Computed values

adsorbate-free W(100), recoil ejection of W from the surface, cell 0.80 nm², 0 K, top W atom (the highest in the slab, 9 W-W bonds to the surface) recoiling with 13.4 eV at 25° from the outward normal, azimuth random and open, single trajectory
functional: r²SCAN molecular dynamics
kinetic energy of the tungsten atom's motion normal to the surface at 153.09 fs into the trajectory: 1.74 eV
kinetic energy of the tungsten atom's motion normal to the surface at 194.86 fs into the trajectory: 1.04 eV
kinetic energy of the tungsten atom's motion normal to the surface at 251.62 fs into the trajectory: 0.61 eV
kinetic energy of the tungsten atom's motion normal to the surface at 319.02 fs into the trajectory: 0.42 eV